| Compound | Space group | System | Functional | Result |
|---|---|---|---|---|
| PtSbTe | Pmn2_1 | 121Sb Mössbauer spectrum | r²SCAN+rVV10 | Sb Mössbauer isomer shift with respect to InSb -1.84 mm/s; eQV_zz(Sb) -9.98 mm/s; V_zz at the Sb nucleus 22.8 ×10²¹ V/m²; antimony electric field gradient (EFG) asymmetry parameter 0.03 |
| Sc5CBi2Sb | P4/mmm | 121Sb Mössbauer spectrum | r²SCAN | Sb Mössbauer isomer shift with respect to InSb 1.36 mm/s; eQV_zz(Sb) 4.52 mm/s; V_zz at the Sb nucleus -10.3 ×10²¹ V/m²; antimony electric field gradient (EFG) asymmetry parameter 0.00 |
| CsSbH2Br8 | P-1 | 121Sb Mössbauer spectrum | r²SCAN+rVV10 | Sb Mössbauer isomer shift with respect to InSb 2.71 mm/s; eQV_zz(Sb) 1.04 mm/s; V_zz at the Sb nucleus -2.38 ×10²¹ V/m²; antimony electric field gradient (EFG) asymmetry parameter 0.54 |
| AgBaSb | P-6m2 | 121Sb Mössbauer spectrum | r²SCAN+rVV10 | Sb Mössbauer isomer shift with respect to InSb 1.40 mm/s; eQV_zz(Sb) 6.26 mm/s; V_zz at the Sb nucleus -14.3 ×10²¹ V/m²; antimony electric field gradient (EFG) asymmetry parameter 0.00 |
| Bi3Ba8Sb2 | Cmmm | 121Sb Mössbauer spectrum | r²SCAN+rVV10 | Sb Mössbauer isomer shift with respect to InSb 0.98 mm/s; eQV_zz(Sb) 2.05 mm/s; V_zz at the Sb nucleus -4.67 ×10²¹ V/m²; antimony electric field gradient (EFG) asymmetry parameter 0.32 |
| Bi3Au4Sb | Pm-3m | 121Sb Mössbauer spectrum | r²SCAN+rVV10 | Sb Mössbauer isomer shift with respect to InSb -2.27 mm/s; eQV_zz(Sb) 0.00 mm/s |
| La2SbN | P4/nmm | 121Sb Mössbauer spectrum | r²SCAN+rVV10 | Sb Mössbauer isomer shift with respect to InSb 1.23 mm/s; eQV_zz(Sb) 0.33 mm/s; V_zz at the Sb nucleus -0.75 ×10²¹ V/m²; antimony electric field gradient (EFG) asymmetry parameter 0.00 |
| InKRb2Sb2 | Ibam | 121Sb Mössbauer spectrum | r²SCAN+rVV10 | Sb Mössbauer isomer shift with respect to InSb 0.46 mm/s; eQV_zz(Sb) 11.53 mm/s; V_zz at the Sb nucleus -26.3 ×10²¹ V/m²; antimony electric field gradient (EFG) asymmetry parameter 0.14 |
| SbOF3 | Immm | 121Sb Mössbauer spectrum | r²SCAN+rVV10 | Sb Mössbauer isomer shift with respect to InSb 9.63 mm/s; eQV_zz(Sb) -14.70 mm/s; V_zz at the Sb nucleus 33.5 ×10²¹ V/m²; antimony electric field gradient (EFG) asymmetry parameter 0.15 |
| FeHf6Sb2 | P-62m | 121Sb Mössbauer spectrum | r²SCAN | Sb Mössbauer isomer shift with respect to InSb 2.36 mm/s; eQV_zz(Sb) 0.90 mm/s; V_zz at the Sb nucleus -2.05 ×10²¹ V/m² |
| Pd9Si2Sb | P4/mmm | 121Sb Mössbauer spectrum | r²SCAN | Sb Mössbauer isomer shift with respect to InSb 0.38 mm/s; eQV_zz(Sb) -2.14 mm/s; V_zz at the Sb nucleus 4.89 ×10²¹ V/m²; antimony electric field gradient (EFG) asymmetry parameter 0.00 |
| TlRb2SbCl6 | P2_1/c | 121Sb Mössbauer spectrum | r²SCAN+rVV10 | Sb Mössbauer isomer shift with respect to InSb -10.65 mm/s; eQV_zz(Sb) -0.44 mm/s; V_zz at the Sb nucleus 1.00 ×10²¹ V/m²; antimony electric field gradient (EFG) asymmetry parameter 0.78 |
| V5B2Sb | I4/mcm | 121Sb Mössbauer spectrum | r²SCAN | Sb Mössbauer isomer shift with respect to InSb 2.75 mm/s; eQV_zz(Sb) -3.72 mm/s; V_zz at the Sb nucleus 8.49 ×10²¹ V/m²; antimony electric field gradient (EFG) asymmetry parameter 0.00 |
| Y6Sb2AsTe3 | C2/m | 121Sb Mössbauer spectrum | r²SCAN+rVV10 | Sb Mössbauer isomer shift with respect to InSb 1.70 mm/s; eQV_zz(Sb) -0.71 mm/s; V_zz at the Sb nucleus 1.62 ×10²¹ V/m²; antimony electric field gradient (EFG) asymmetry parameter 0.80 |
| LiMgSbO4 | Imma | 121Sb Mössbauer spectrum | r²SCAN | Sb Mössbauer isomer shift with respect to InSb 7.41 mm/s; eQV_zz(Sb) 8.64 mm/s; V_zz at the Sb nucleus -19.7 ×10²¹ V/m²; antimony electric field gradient (EFG) asymmetry parameter 0.51 |
| Pd6NiSb | C2/m | 121Sb Mössbauer spectrum | r²SCAN | Sb Mössbauer isomer shift with respect to InSb 1.69 mm/s; eQV_zz(Sb) 3.26 mm/s; V_zz at the Sb nucleus -7.43 ×10²¹ V/m²; antimony electric field gradient (EFG) asymmetry parameter 0.05 |
| half-Heusler PtErSb | - | 121Sb Mössbauer spectrum | r²SCAN | Sb Mössbauer isomer shift with respect to InSb 1.65 mm/s; eQV_zz(Sb) 0.00 mm/s |
| MgSb2Te4 | R-3m | 121Sb Mössbauer spectrum | r²SCAN+rVV10 | Sb Mössbauer isomer shift with respect to InSb -6.49 mm/s; eQV_zz(Sb) -0.23 mm/s; V_zz at the Sb nucleus 0.53 ×10²¹ V/m²; antimony electric field gradient (EFG) asymmetry parameter 0.00 |
| Cu2Sr2SbP | P-6m2 | 121Sb Mössbauer spectrum | r²SCAN | Sb Mössbauer isomer shift with respect to InSb 2.13 mm/s; eQV_zz(Sb) -1.01 mm/s; V_zz at the Sb nucleus 2.31 ×10²¹ V/m²; antimony electric field gradient (EFG) asymmetry parameter 0.00 |
| SbAsSe3 | P21/m | 121Sb Mössbauer spectrum | r²SCAN+rVV10 | Sb Mössbauer isomer shift with respect to InSb -5.48 mm/s; eQV_zz(Sb) 8.36 mm/s; V_zz at the Sb nucleus -19.1 ×10²¹ V/m²; antimony electric field gradient (EFG) asymmetry parameter 0.05 |
| Pd3BaSb | Imma | 121Sb Mössbauer spectrum | r²SCAN | Sb Mössbauer isomer shift with respect to InSb 2.40 mm/s; eQV_zz(Sb) -4.72 mm/s; V_zz at the Sb nucleus 10.8 ×10²¹ V/m²; antimony electric field gradient (EFG) asymmetry parameter 0.23 |
| Zr5CuSb3 | P63/mcm | 121Sb Mössbauer spectrum | r²SCAN | Sb Mössbauer isomer shift with respect to InSb 1.97 mm/s; eQV_zz(Sb) -2.47 mm/s; V_zz at the Sb nucleus 5.62 ×10²¹ V/m²; antimony electric field gradient (EFG) asymmetry parameter 0.86 |
| SnCa2SbO6 | P2_1/m | 121Sb Mössbauer spectrum | r²SCAN | Sb Mössbauer isomer shift with respect to InSb -1.87 mm/s; eQV_zz(Sb) 0.85 mm/s; V_zz at the Sb nucleus -1.93 ×10²¹ V/m²; antimony electric field gradient (EFG) asymmetry parameter 0.81 |
| SnCa4Sb | P4/mmm | 121Sb Mössbauer spectrum | r²SCAN | Sb Mössbauer isomer shift with respect to InSb 1.77 mm/s; eQV_zz(Sb) 0.46 mm/s; V_zz at the Sb nucleus -1.04 ×10²¹ V/m²; antimony electric field gradient (EFG) asymmetry parameter 0.00 |